Computed values

## MnPdTe₄ in C2/m, no. 12
r2SCAN+rVV10 results
N_3d(EF) of Mn in states/(eV·Mn atom): 0.28
N_4d(EF) of Pd in states/(eV·Pd atom): 0.24
N_5s(EF) of Te in states/(eV·Te atom): 0.019
N_5p(EF) of Te in states/(eV·Te atom): 0.42

## Pd₃Bi₂S₂ in C2/m, no. 12
r2SCAN results
N_4d(EF) of Pd in states/(eV·Pd atom): 0.16
N_6s(EF) of Bi in states/(eV·Bi atom): 0.013
N_6p(EF) of Bi in states/(eV·Bi atom): 0.46
N_3p(EF) of S in states/(eV·S atom): 0.21

## In2Bi in Immm
r2SCAN+rVV10 results
N_5s(EF) of In in states/(eV·In atom): 0.13
N_5p(EF) of In in states/(eV·In atom): 0.33
N_6s(EF) of Bi in states/(eV·Bi atom): 0.043
N_6p(EF) of Bi in states/(eV·Bi atom): 0.52

## Pd₇ZnSb₂ in I4/mmm, no. 139
r2SCAN results
N_4d(EF) of Pd in states/(eV·Pd atom): 0.22
N_3d(EF) of Zn in states/(eV·Zn atom): 0.013
N_5s(EF) of Sb in states/(eV·Sb atom): 0.051
N_5p(EF) of Sb in states/(eV·Sb atom): 0.50

## KPtUS₃ in Cmcm, no. 63
r2SCAN results
N_5d(EF) of Pt in states/(eV·Pt atom): 0.53
N_6d(EF) of U in states/(eV·U atom): 0.13
N_5f(EF) of U in states/(eV·U atom): 1.34
N_3p(EF) of S in states/(eV·S atom): 0.17

## Ce3Nd5N8 in R-3m
r2SCAN results
N_5d(EF) of Ce in states/(eV·Ce atom): 0.20
N_4f(EF) of Ce in states/(eV·Ce atom): 1.86
N_5d(EF) of Nd in states/(eV·Nd atom): 0.27
N_2p(EF) of N in states/(eV·N atom): 0.042

## Co₅NiPt₄ in Pmmm, no. 47
r2SCAN results
N_3d(EF) of Co in states/(eV·Co atom): 0.79
N_3d(EF) of Ni in states/(eV·Ni atom): 0.55
N_5d(EF) of Pt in states/(eV·Pt atom): 0.27

## CaNi₉Si₂ in I4₁/amd, no. 141
r2SCAN results
N_3d(EF) of Ca in states/(eV·Ca atom): 0.17
N_3d(EF) of Ni in states/(eV·Ni atom): 0.95
N_3p(EF) of Si in states/(eV·Si atom): 0.17

## ScMg₅Rh₆ in Cmmm, no. 65
r2SCAN results
N_3d(EF) of Sc in states/(eV·Sc atom): 0.22
N_4d(EF) of Rh in states/(eV·Rh atom): 0.51

## BaMg2InGa in I4mm
r2SCAN results
N_5d(EF) of Ba in states/(eV·Ba atom): 0.50
N_5s(EF) of In in states/(eV·In atom): 0.033
N_5p(EF) of In in states/(eV·In atom): 0.73
N_4s(EF) of Ga in states/(eV·Ga atom): 0.038
N_4p(EF) of Ga in states/(eV·Ga atom): 0.60

## Sc₃Pd₁₂Sb in P4/mmm, no. 123
r2SCAN results
N_3d(EF) of Sc in states/(eV·Sc atom): 0.27
N_4d(EF) of Pd in states/(eV·Pd atom): 0.27
N_5s(EF) of Sb in states/(eV·Sb atom): 0.017
N_5p(EF) of Sb in states/(eV·Sb atom): 0.32

## TmCo₄B in P6/mmm, no. 191
r2SCAN results
N_5d(EF) of Tm in states/(eV·Tm atom): 0.28
N_3d(EF) of Co in states/(eV·Co atom): 0.65
N_2p(EF) of B in states/(eV·B atom): 0.23